Computed values

r2SCAN run on Zr2Ta2Ru in I4/mmm finished: interband contribution to ε2 at 0.5 eV = 93, interband contribution to ε2 at 0.75 eV = 53, interband contribution to ε2 at 1 eV = 38, interband contribution to ε2 at 1.25 eV = 27, interband contribution to ε2 at 1.5 eV = 24, interband contribution to ε2 at 2 eV = 23
r2SCAN run on ErZnAl in P63/mmc finished: 450 nm reflectance = 36 %, 550 nm reflectance = 43 %, 633 nm reflectance = 54 %, 650 nm reflectance = 56 %